{"formula": "Ti2Hf2MgK3Te10", "sg": "P-1", "case": "double counting: fixed, bands: r2scan, kelvin: 300", "xc": "r2SCAN+DMFT at 300 K with a fixed double counting", "magnetic-ion share of the DMFT DOS at the gap edge where that share is smaller (0 if gapless or if a wide band sets the gap) [%]": 0.00}